Simulation summary

compound & space group & case & functional & density of states within about 0.4 eV of the Fermi level [states/eV per atom] \\
\hline
Ba3Ca & C2/m & Hf substituting for Ca, 1 in 8 & vdW-DF2 & 1.778 \\